First-principles data

compound  case  functional  remark  result
Si0.5Ge0.5(100)-(2×1), with one H on each dimer atom  etch step (*Ge)(*GeH)(*Si)Si(OH) + H2O(g) + H2O(g) → (*GeH)(*Si)Si(OH)2 + *GeH + H2O(g) (H2O breaking the Si-Ge back bond, with a second H2O as the proton's relay), at the Si that starts bonded to O at 1.66, Si at 2.36, Ge at 2.40 and Ge at 2.47 Å, whose 2.40 Å bond breaks, 1.22 nm² cell  rev-vdW-DF2//r2SCAN+rVV10  r2SCAN+rVV10 missed its lab check on barriers; one random arrangement of the alloy  activation energy from the adsorbed state 1.47 eV; saddle-point energy relative to the separated-reactant asymptote 0.57 eV; reverse barrier from the adsorbed products 1.04 eV
amorphous Si3N4 with 4.3×10¹⁴ cm⁻² NH2 and 4.3×10¹⁴ cm⁻² NH  reaction N-H* + HfCl4 → N-HfCl3* + HCl at a full inhibitor layer of benzotriazole (bound by benzotriazole + NH2* → C6H4N3* + NH3; 3.4 per nm²), 1.16 nm² slab cell, gas phase at 10 Pa  transition-state theory on HSE06-D3(BJ)//r2SCAN+rVV10  not checked against measurements; from a constrained structure, not a true saddle; its edge-sharing tetrahedra may be unusually reactive; one patch of a glass that a learned potential made; the slab has a lower form; with estimated vibrations  log10(k/s⁻¹) from the adsorbed state at 250 °C -7.8
the gas-phase dissociative electron attachment e⁻ + BClBr2 → BClBr + Br⁻  -  ωB97M-V//ωB97X-D3(BJ)  not checked against measurements  thermochemical threshold at 0 K 1.03 eV
H3PO4-induced scission of the Si–O linkage of Si(OH)F2-OH in the aqueous phase  3 extra explicit H2O, [etchant] = 1 M, associative pathway  LC-ωPBE-D3(BJ)/SMD//B3LYP-D4  this method missed its lab check  overall free-energy barrier ΔG‡ (25 °C, largest climb from the reactants or any earlier minimum) 38.4 kJ mol⁻¹; log10(k_Eyring/s⁻¹) per bond at 25 °C with 1 mol/L etchant 6.1
MoO2(C2H4)I* dissociation into MoO2I* and C2H4* on Mo(110)  -  rev-vdW-DF2  -  Mo-C bond length in the transition state (breaking bond) 3.53 Å; magnitude of the TS imaginary frequency with the slab atoms held fixed 78 1/cm; net atomic Bader charges summed over the adsorbate in the transition state -2.64 e; ZPVE correction to the forward barrier height 0.00 eV
the gas-phase dissociative electron attachment e⁻ + ZnEt(NMe2) → Zn(NMe2) + C2H5⁻  -  PBE0-D3(BJ)//ωB97X-D3(BJ)  not checked against measurements  thermochemical threshold at 0 K 3.23 eV
homogeneous gas reaction in which Co(CO)3 oxidatively adds NH3 to afford CoH(NH2)(CO)3  -  transition-state theory with Eckart tunneling on ωB97M-V//ωB97X-D3(BJ)  this method missed its lab check on rates; may be far slower at low pressure  high-pressure-limit log₁₀(reaction efficiency per collision) at 100 °C -16.6; high-pressure-limit log₁₀(reaction efficiency per collision) at 200 °C -13.9; high-pressure-limit log₁₀(reaction efficiency per collision) at 300 °C -12.1; high-pressure-limit log₁₀(reaction efficiency per collision) at 400 °C -10.8
amorphous In-Ga-Zn oxide (In:Ga:Zn = 3:1:2)  O atom (bonded to 2 In and 2 Zn; 3.65 Å from the defect) at an O vacancy (charge +2; the missing O was bonded to 3 In and 1 Zn; nearest metals In at 2.4 Å, In at 2.5 Å, In at 2.6 Å, Zn at 2.8 Å and In at 3.5 Å)  r2SCAN meta-GGA  not checked against measurements; a learned potential made the glass; without the cell's charged background, about 0.2 eV higher per unit of positive charge; with the core hole its sign may differ  initial-state O 1s core-level binding energy shift relative to the O average in the defect-free film 0.27 eV; O 1s binding energy shift without final-state effects, relative to the same atom in the absence of the defect -0.09 eV